Simulation summary

Formula & System & Functional & Smallest bond length d(N–Ga) [angstrom] & Distance from N to its farthest bonded Ga neighbor [angstrom] \\
\hline
GaN(101̄0) with one OH on each surface Ga atom and one H on each surface N atom & surface N atom (bonded to 4 Ga; 2.6 Å below the surface's top heavy atom; one of 6 alike) & r²SCAN+rVV10 & 1.93 & 1.95 \\